We ran MACE-MPA-0 (machine-learned potential) on Al1 Co1 Cu1 Ru1 (space group F-43m) (remark: without LO-TO splitting) and found that its highest phonon wavenumber at q = 0 (without LO–TO splitting) is 296 1/cm.
We ran WC on a sheet of S2 V1 (remark: without LO-TO splitting) and found that its highest phonon wavenumber at q = 0 (without LO–TO splitting) is 440 1/cm.
When Cd1 In1 Pb1 Pt1 (space group F-43m) is calculated with PET-OMat-S (machine-learned potential) (remark: without LO-TO splitting), the highest phonon wavenumber at q = 0 (without LO–TO splitting) is 98 1/cm.
We ran PBE+D3(BJ) on Ga2 Se1 Te1 (space group R3m) (remark: without LO-TO splitting) and found that its highest phonon wavenumber at q = 0 (without LO–TO splitting) is 288 1/cm.